{"compound": "Zn₃S₂Se", "space_group": "P2₁", "system": "As substituting for S (site 1 of 2), 1 in 8", "method": "RPBE", "remark": "doubtful", "net μ_spin per cell [μ_B]": 0.298, "maximum local spin moment [μ_B]": 0.067}
{"compound": "wurtzite MgO", "space_group": "P63mc", "method": "vdW-DF-C09", "theoretical energy gap [eV]": 3.4, "measured": "MgO (magnesia, Fm-3m): band gap 7.8 eV"}
{"compound": "MgPb3I8", "space_group": "P2/m", "system": "sheet, 2 layers", "method": "PET-OMat-S+D3(BJ) (machine-learned potential)", "energy of cleavage [J m-2]": 0.2}
{"compound": "SnGeO₄", "space_group": "Cmmm", "method": "SevenNet-0 (machine-learned potential)", "formation energy per atom [eV/atom]": -1.6}